At the DFT (PBEsol) level, a (100)-oriented surface of trirutile MgBi2O6 (9.7 Å thick film) shows a surface formation energy of 1.0 J m-2.

At the DFT (r2SCAN) level, the (10-10) surface of HfTi2C3 [P-3m1] (5.5 Å film) (remark: doubtful: it includes the strain energy of another functional's geometry) shows a surface formation energy of 4.3 J m-2.